Calculated properties

1. SrRu2O6 in P-31m: AM05 ΔH_f -1.44 eV/atom
2. AlInSi2S6 in P312, #149: MACE-MPA-0+D3(BJ) (machine-learned potential) shear modulus (VRH average) 18.37 GPa, Hill Young's modulus E_H 46.14 GPa, C11 138.8 GPa, C12 44.08 GPa, C13 5.39 GPa, C33 19.82 GPa
3. CrCo4 in I4/m, #87: MACE-MPA-0 (machine-learned potential) bulk modulus 217 GPa
4. In6MoO12 in R-3, #148: HSE06 calculated energy gap 3.65 eV
5. anatase TiO2 in I41/amd, #141, -1.5% strain along [100], no Poisson relaxation: PBEsol median optical excitation energy 5.468 eV, E_strain 3.368 meV per atom, uniaxial stress σ (positive in tension) -5.740 GPa
6. La2Y2Ge2O in I4/mmm: LDA+U calculated energy gap 0.00 eV
7. HfPdNiAl in F-43m, #216: RPA@r2SCAN ΔH_f -0.67 eV/atom
8. HfSn2S4Se2 in C2/m, #12: PET-MAD-S 1.6+D3(BJ) (machine-learned potential) (remark: without LO-TO splitting) ω_max(Γ) 335 cm⁻¹